Calculated properties

Q: What does r²SCAN give for an O atom (bonded to 3 In and 1 Zn; 2.96 Å from the defect) at an O vacancy (charge +2; the missing O was bonded to 2 In and 1 Zn; nearest metals Zn at 2.2 Å, In at 2.3 Å, In at 2.9 Å, Ga at 3.0 Å and In at 3.6 Å) in amorphous mixed oxide of indium, gallium and zinc in the atomic proportions 10:1:1 (remark: such values missed their lab check; a learned potential made the glass)?
A: The quadrupole coupling C_Q of ¹⁷O is -1.67 MHz and the field-gradient asymmetry η is 0.84.

Task: estimate the LAK on r²SCAN geometries result for an O atom (neighbours Ga at 1.92 Å (which has 5 O), Ga at 2.05 Å (4 O), In at 2.19 Å (6 O), In at 2.21 Å (4 O); 2.43 Å from the defect) at an O vacancy holding one H (charge +1; as H on metal; the missing O was bonded to 1 In and 2 Ga; nearest metals Ga at 1.6 Å, In at 2.1 Å, Ga at 2.1 Å, In at 3.5 Å and Ga at 3.7 Å) in amorphous In-Ga-O with In:Ga = 1:1 (remark: such values missed their lab check; a learned potential made the glass).
Answer: quadrupole coupling C_Q of ¹⁷O 1.07 MHz and field-gradient asymmetry η 0.40

Task: estimate the r²SCAN result for an O atom (bonded to 3 In; 1.60 Å from the defect) at interstitial H (charge -1; as a hydroxyl; nearest metals Zn at 2.3 Å, In at 2.4 Å, In at 2.5 Å, In at 3.0 Å and In at 3.2 Å) in amorphous In-Ga-Zn oxide (In:Ga:Zn = 3:1:1) (remark: such values missed their lab check; a learned potential made the glass; it may ionize in a larger cell; metals trap two of the electrons, and in HSE06 such forms are almost never as stable as charge +1).
Answer: quadrupole coupling C_Q of ¹⁷O 4.46 MHz and field-gradient asymmetry η 0.74

Q: What does LAK on r²SCAN geometries give for an O atom (bonded to 2 In and 1 Ga; 3.54 Å from the defect) at interstitial H (charge +1; as a hydroxyl; nearest metals In at 2.7 Å, In at 2.8 Å, In at 3.0 Å, Ga at 3.2 Å and Ga at 3.3 Å) in amorphous InGaZnO4 of low density (5.53 g/cm³) (remark: such values missed their lab check; a learned potential made the glass; includes a lasting rearrangement of the glass)?
A: The quadrupole coupling C_Q of ¹⁷O is 3.90 MHz.

Q: What does r²SCAN give for an O atom (bonded to 2 In and 1 Ga; 3.64 Å from the defect) at an O vacancy (charge +2; the missing O was bonded to 3 In and 1 Zn; nearest metals In at 2.2 Å, In at 2.4 Å, In at 2.4 Å, Zn at 2.9 Å and Ga at 3.5 Å) in amorphous mixed oxide of indium, gallium and zinc in the atomic proportions 2:1:1 (remark: such values missed their lab check; a learned potential made the glass; includes a lasting rearrangement of the glass)?
A: The quadrupole coupling C_Q of ¹⁷O is 3.69 MHz and the field-gradient asymmetry η is 0.50.

Q: What does r²SCAN give for an O atom (bonded to 1 In and 2 Ga at 1.89 to 2.13 Å) in amorphous In-Ga oxide (In:Ga = 1:5) (defect-free, quenched sample 7) (remark: such values missed their lab check; a learned potential made the glass)?
A: The quadrupole coupling C_Q of ¹⁷O is 5.61 MHz and the field-gradient asymmetry η is 0.76.

Task: estimate the r²SCAN result for an O atom (bonded to 3 Ga at 1.84 to 1.98 Å) in amorphous In-Ga-Zn oxide (In:Ga:Zn = 1:4:1) (defect-free, quenched sample 6) (remark: such values missed their lab check; a learned potential made the glass; the sign means little, as η is near 1).
Answer: quadrupole coupling C_Q of ¹⁷O 3.82 MHz and field-gradient asymmetry η 1

Task: estimate the LAK on r²SCAN geometries result for an O atom (bonded to 3 Ga; 3.93 Å from the defect) at an O vacancy (charge 0; the missing O was bonded to 1 In and 2 Ga; nearest metals Ga at 1.5 Å, In at 1.9 Å, Ga at 2.4 Å, In at 3.2 Å and Ga at 3.6 Å) in amorphous In-Ga-O with In:Ga = 1:2 (remark: such values missed their lab check; a learned potential made the glass).
Answer: quadrupole coupling C_Q of ¹⁷O 5.31 MHz

Q: What does HSE06 on r²SCAN geometries give for an O atom (bonded to 3 In and 1 Zn; 3.22 Å from the defect) at an O vacancy holding one H (charge -1; as H on metal; the missing O was bonded to 2 In, 1 Ga and 1 Zn; nearest metals In at 2.0 Å, In at 2.2 Å, Zn at 2.5 Å, Ga at 3.0 Å and Zn at 3.1 Å) in amorphous mixed oxide of indium, gallium and zinc in the atomic proportions 2:1:3 (remark: such values missed their lab check; a learned potential made the glass; metals trap two of the electrons, and in HSE06 such forms are almost never as stable as charge +1)?
A: The quadrupole coupling C_Q of ¹⁷O is 2.64 MHz.

Q: What does r²SCAN give for an O atom (bonded to 1 In and 2 Ga; 3.24 Å from the defect) at an O vacancy (charge +2; the missing O was bonded to 1 In and 2 Ga; nearest metals In at 2.0 Å, Ga at 2.3 Å, Ga at 2.5 Å, Ga at 3.5 Å and Ga at 3.7 Å) in amorphous mixed oxide of indium, gallium and zinc in the atomic proportions 2:3:1 (remark: such values missed their lab check; a learned potential made the glass; includes a lasting rearrangement of the glass)?
A: The quadrupole coupling C_Q of ¹⁷O is 5.56 MHz and the field-gradient asymmetry η is 0.47.

Task: estimate the r²SCAN result for an O atom (bonded to 3 Ga at 1.83 to 1.94 Å) in amorphous Ga-Zn-O with Ga:Zn = 5:1 (no defects, quench #5) (remark: such values missed their lab check; a learned potential made the glass).
Answer: quadrupole coupling C_Q of ¹⁷O 5.03 MHz and field-gradient asymmetry η 0.35

Task: estimate the LAK on r²SCAN geometries result for an O atom (bonded to 3 Zn; 3.21 Å from the defect) at an O vacancy (charge +2; the missing O was bonded to 4 Zn; nearest metals Zn at 2.4 Å, Zn at 2.8 Å, Zn at 3.0 Å, Zn at 3.1 Å and Ga at 3.6 Å) in amorphous In-Ga-Zn oxide (In:Ga:Zn = 1:3:6) (remark: such values missed their lab check; a learned potential made the glass; includes a lasting rearrangement of the glass).
Answer: quadrupole coupling C_Q of ¹⁷O 5.03 MHz